Computed values

Formula, Space group, System, Method, Remark, Result
monoclinic HfO2, P21/c, "Zr on Hf's site next to interstitial O, charge +1, spin 1/2, about C1 symmetry, nucleus: O with 1 O at 1.37 Å, 1 Zr at 2.18 Å and 2 Hf at 2.58 to 2.78 Å, part of the defect and with the most spin", r2SCAN on HSE06 geometries, "this charge is never the stable one; the sign means little, as η is near 1", ¹⁷O C_Q 13.7 MHz
amorphous In-Zn oxide (In:Zn = 1:2), -, "In atom (bonded to 5 O at 2.05 to 2.24 Å), defect-free, quenched sample 4", LAK on r2SCAN geometries, "such values missed their lab check, which had only other elements; a learned potential made the glass", indium-115 quadrupolar coupling C_Q -130 MHz
diamond (carbon), -, "vanadium on a lattice site, net spin 0 μB at charge +1 and 1 μB at charge 0", HISS, such values missed their lab check, luminescence band width at 0 K for capture of an electron by the defect with charge +1 0.20 eV
Zn2SnO4 (P4122) doped with Ti on 6.25% of the Sn sites (7.7×10²⁰ cm⁻³), -, "periodic array of neutral dopants, at the undoped r2SCAN lattice, no spin-orbit coupling", LAK on r2SCAN geometries, not checked against measurements, "mean energy of the second-lowest Ti d level in the conduction band above the valence band edge 5.72 eV; minimum energy of the second-lowest Ti d band within the conduction band, measured from the valence-band edge 5.52 eV; maximum energy of the second-lowest Ti d level within the conduction band above the VBM 6.05 eV; filling of the second-lowest Ti d level in the conduction band 0.0 %; share on Ti of the second-lowest Ti d level in the conduction band 36 %"
(0001) surface of α-quartz SiO2 bearing 9.7 geminal silanols per nm², -, "band of the O-H stretch of hydrogen-bonded OH bonded to Si (the lower in wavenumber of 2 such; one mode per cell) at the reacting site after the step O-H* + SiMe3(NMe2) → O-SiMe3* + HNMe2, 1.4 nm² cell", DFT-PBEsol, not checked against measurements; the product may have lower forms, I_IR per cell (E ⊥ surface) 4.0 km/mol
gas-phase dissociative ionization e⁻ + CrO2(OH)(OiPr) → CrO2(OH)⁺ + OiPr + 2 e⁻, -, -, PBE0-D3(BJ)//ωB97X-D3(BJ), not checked against measurements, thermodynamic threshold energy at 0 K 13.34 eV
amorphous indium zinc oxide with an atomic In:Zn ratio of 2:1, -, "O atom (bonded to 4 In; 2.90 Å from the defect) at an O vacancy holding one H (charge +1; as H on metal; the missing O was bonded to 3 In and 1 Zn; nearest metals In at 1.9 Å, In at 2.3 Å, In at 2.3 Å, Zn at 2.7 Å and In at 3.3 Å)", LAK on r2SCAN geometries, such values missed their lab check; a learned potential made the glass, ¹⁷O quadrupole coupling C_Q (eQV_zz/h) 3.07 MHz
trivalent silicon defect bonded to three carbon atoms near the interface of SiO2 on the polar faces of 4H-SiC, -, "0.8 Å into the 4H-SiC from interface 1, the Si face, (0001), of 4H-SiC against SiO2, total charge 0, reaction: Si-H + H′2 → Si-H′ + HH′", r2SCAN+rVV10 + transition-state theory with a kT/h prefactor, one path at one site in one model; an end point may not be fully relaxed; the products have a lower arrangement; the same calculation in HSE06 missed its lab check, common logarithm of the zero-point-corrected back-reaction rate in s⁻¹ at 125 °C -19.7; common logarithm of the zero-point-corrected back-reaction rate in s⁻¹ at 400 °C -6.2
N_Ge + H near the GeO2/Ge(001) interface, -, 4.0 Å into the Ge from interface 1, DFT-r2SCAN, one site in one model; not checked against measurements, "ΔE_pass (molecular H2 reference, E_F at Ge midgap, negative if exothermic) -0.57 eV"
activated complex in the gas-phase abstraction reaction of Ta(CH3)3Cl2 with atomic chlorine that yields Ta(CH2)(CH3)2Cl2 and HCl, -, doublet path, ωB97X-D3(BJ), -, C···H separation in the bond undergoing cleavage 1.35 Å; Mayer bond order of the breaking C–H bond 0.44; Cl···H separation in the nascent bond 1.50 Å; Mayer bond order of the incipient Cl···H bond 0.53
an O vacancy near the interface of orthorhombic Hf0.5Zr0.5O2(100) on amorphous SiO2, -, 5.7 Å into the amorphous SiO2 from interface 1, TASK, one site in one model; a metastable level in HSE06; includes a wider rearrangement of the stack; the same calculation in HSE06 missed its lab check, (+2/+1) charge transition level above the VBM of orthorhombic Hf0.5Zr0.5O2 2.92 eV; (+1/0) charge transition level above the VBM of orthorhombic Hf0.5Zr0.5O2 3.31 eV
"In-Ga-Zn oxide (amorphous, 5:1:6 metal atomic ratio)", -, "Zn atom (neighbours O at 1.95, 2.01, 2.08, 2.09 and 2.33 Å; nearest metal Zn at 2.83 Å; 3.82 Å from the defect) at interstitial H (charge +1; as a hydroxyl; nearest metals In at 2.6 Å, Zn at 2.7 Å, In at 2.8 Å, In at 2.8 Å and Ga at 2.9 Å)", HSE06 ΔSCF on r2SCAN geometries, "not checked against measurements; a learned potential made the glass; without the cell's charged background, about 0.2 eV higher per unit of positive charge", Zn 2p core-level binding energy shift relative to the Zn average in the defect-free film 0.16 eV
"SiMe3(NMe2) adsorbed on bare WC(0001), ending in W", -, "coverage 1.14 per nm², reacted: split into SiC4H12N (on W), CH2 (on W) and H (on W), 1 Si-C and 1 C-H bonds opened", vdW-DF2, the same calculation in r2SCAN+rVV10 missed its lab check; other products may be lower, E_ads for reactive adsorption from the gas phase (negative if exothermic) -1.65 eV
single Cu adatom on Ta(110) with Mn in a quarter of its top layer, -, -, transition-state theory on PBEsol, not checked against measurements; a lower route may have been missed; the clean slab's structure differs between functionals; the added element's arrangement is assumed, hop frequency per pathway in the easiest direction at 25 °C 15 s⁻¹; hop frequency per pathway in the easiest direction at 100 °C 2700 s⁻¹; hop frequency per pathway in the easiest direction at 250 °C 960000 s⁻¹; hop frequency per pathway in the easiest direction at 400 °C 2.5e+07 s⁻¹
beta-silicon nitride, -, "Os at the Si position, charge +1, spin 1/2, about Cs symmetry, nucleus: Si with 4 N at 1.73 to 1.75 Å, 3.26 Å from the atom with the most spin, mean of 2 alike", DD-PBE0 on HSE06 geometries, the isotropic part lacks core polarization, ²⁹Si Fermi contact term -22.5 MHz; ²⁹Si dipolar hyperfine coupling T (A∥ = a_iso + 2T) -2.11 MHz
amorphous Ga-Zn oxide (Ga:Zn = 1:2), -, "O atom (bonded to 1 Ga and 2 Zn at 1.82 to 2.10 Å), defect-free, quenched sample 3", LAK on r2SCAN geometries, such values missed their lab check; a learned potential made the glass, ¹⁷O quadrupole coupling C_Q (eQV_zz/h) -4.58 MHz
otherwise clean germanium (001)-(2×1) surface, -, "reaction AsHC(CH3)3* → AsH* + H* + CH2C(CH3)2(g) (β-hydride elimination; the group's β H atom goes to a surface Ge atom that is two bonds from its site) at the two atoms of one dimer (Ge-AsHC(CH3)3 and Ge-H), 2.56 nm² cell", r2SCAN+rVV10, not checked against measurements, "E_rxn to fully separated products 1.34 eV; E_rxn, adsorbed final state, no desorption 0.92 eV; energy required to desorb the gaseous product 0.42 eV"
monoclinic (P21/c) Hf0.5Zr0.5O2 with Ba on 6.25% of the cation sites and compensating vacancies on 3.12% of the O sites, -, "clamped to the polar phase's (001) plane at +2% biaxial strain, in its own lowest orientation, one quasi-random Hf15Zr15Ba2O62 cell", HSE06 on r2SCAN+rVV10 geometries, not checked against measurements, energy above the polar Pca2_1 film -46.2 meV per formula unit
amorphous In-Ga-Zn oxide (In:Ga:Zn = 3:2:1), -, "O atom (of a hydroxyl; neighbours Ga at 1.87 Å (which has 4 O), In at 2.07 Å (6 O); H at 1.019 Å; 1.02 Å from the defect) at interstitial H (charge +1; as a hydroxyl; nearest metals Ga at 2.4 Å, In at 2.6 Å, In at 2.9 Å, In at 2.9 Å and In at 3.1 Å)", LAK with a full core hole on r2SCAN geometries, such values missed their lab check; a learned potential made the glass; includes a lasting rearrangement of the glass, defect-induced shift of the same atom's O K-edge onset 1.73 eV; O K-edge NEXAFS centroid shift referenced to the same atom without the defect 1.58 eV
one Sr adatom on free-standing monolayer 1H-MoS2 with a 21.8° pentagon-heptagon tilt boundary containing Mo-Mo bonds, -, at the transition state for passing through, r2SCAN+rVV10, the spin state depends on the k-mesh, Sr magnetic moment (Hirshfeld) 0.03 μ_B; total magnetization 2 μ_B
one N atom on free-standing monolayer h-BN with a divacancy, -, -, r2SCAN+rVV10, "r2SCAN+rVV10 missed the one such barrier measured; bonds of the sheet break open; the top is no saddle, but the path's highest minimum; changing places with one of the sheet's atoms may be far easier", "E_TS for permeation (relative to the free atom) -6.80 eV; E_TS for penetration relative to ½ N2 -2.03 eV; energy at the transition state for passing through, with respect to adsorption on the pristine sheet -6.62 eV"
reaction Ti(N(CH3)2)2Cl2* → Ti(CH3NCH2)(N(CH3)2)Cl2* + H* on Al-terminated γ-TiAl(110) precovered with 6.6 H per nm², -, 1.37 nm² cell, optB88-vdW//rev-vdW-DF2, "the same calculation in rev-vdW-DF2 missed its lab check on clean surfaces' barriers; the layer has a lower arrangement that the search missed; counts from the reactant's rearranged layer; the top may be too high, as its layer is in a higher form than the reactant's", "E_a,app (from the gas-phase reactant) -1.01 eV; change in transition-state energy from the clean surface, with both energies relative to the gas -0.03 eV"
SiH3Cl* → SiH3* + Cl* on Ni/Si-terminated NiSi(111) with 0.6 iPr-dad per nm², -, "1.54 nm² cell, iPr-dad: 1,4-diisopropyl-1,4-diazabutadiene", RPBE//rev-vdW-DF2, an adsorbed state may be short-lived; the saddle is mainly another motion than the bond's breaking; further bonds break past the saddle, barrier height from the adsorbed reactant to the transition state 0.26 eV
diffusion of the interstitial C along the coincidence interface of tetragonal MoSi2(110) with N-terminated TiN(111), -, "matched at 4:9 surface cells, rotated by 0.1°, TiN strained by 0.9% and 0.6%", DFT-PBEsol, the same calculation in r2SCAN missed its lab check; an idealized interface; some host atoms leave their sites in the lowest form, defect formation energy at the boundary minus that of the same defect in bulk MoSi2 -3.15 eV